HfAsTe (Immm, No. 71) by r2SCAN+rVV10 => net moment 0.00 μB per atom
Rh-Zn-Al compound Rh4Zn3Al (I4/mmm, No. 139) by r2SCAN => net moment 0.00 μB per atom
Li2SiOS2 (Cmc21, No. 36) by HSE06 => net moment 0.00 μB per atom
Ti6ON5 (C2/m) by r2SCAN => net moment 0.00 μB per atom
Cr-Mn-Ga compound Cr2Mn3Ga (P-3m1, No. 164) by r2SCAN => net moment 0.78 μB per atom
LuAl7Te16O44 (P1, No. 1) by r2SCANh => net moment 0.00 μB per atom
CdSb2O6 (P42/mnm, No. 136) by HSE06 => net moment 0.00 μB per atom
Mg-Au-Ga compound Mg2Au5Ga (Pbam, No. 55) by r2SCAN => net moment 0.00 μB per atom
NiMnF6 (nickel manganese fluoride) (R-3, No. 148) by HSE06 => net moment 0.62 μB per atom [expt.: saturation moment per atom 0.569 μB (LiSbF6 type, 4.2 K, magnetization vs 1/H)]
MgIn2Te4 (magnesium indium telluride) (I-4, No. 82) by HSE06+D3 => net moment 0.00 μB per atom
antiperovskite Sc3AlC by r2SCAN => net moment 0.00 μB per atom
Zr2Ni3Si (zirconium nickel silicide) (P63/mmc, No. 194) by PBEsol => net moment 0.00 μB per atom
Ti-Mo-Co compound Ti4MoCo (Cmmm, No. 65) by r2SCAN => net moment 0.53 μB per atom
LiHfGe (lithium hafnium germanide) (P4/nmm, No. 129) by r2SCAN => net moment 0.00 μB per atom
Dy3Rh8Sb4 (dysprosium rhodium antimonide) (Fm-3m, No. 225) by r2SCAN (remark: 4f moments left out) => net moment 0.00 μB per atom
BaCu2GeSe4 (P3121, No. 152) by r2SCAN+rVV10 => net moment 0.00 μB per atom
Ba-Zn-In compound BaZnIn (Pnma, No. 62) by r2SCAN+rVV10 => net moment 0.00 μB per atom
Zr3NbC4 (zirconium niobium carbide) (C2/m, No. 12) by PBEsol => net moment 0.00 μB per atom
Cd7Al8SnSb8Te8 (P1) by HSEsol => net moment 0.00 μB per atom
Ca-Rh-Zn compound Ca4RhZn (F-43m, No. 216) by r2SCAN => net moment 0.00 μB per atom
YVO4 (yttrium vanadium oxide) (Cmcm, No. 63) by r2SCAN => net moment 0.00 μB per atom
fluorite-type CuAl2 (Fm-3m) by PBEsol => net moment 0.00 μB per atom
antiperovskite Ba3SnO (Pm-3m) by r2SCAN+rVV10 => net moment 0.00 μB per atom
Zr-Ga compound Zr5Ga3 (P63/mcm, No. 193) by r2SCAN+rVV10 => net moment 0.15 μB per atom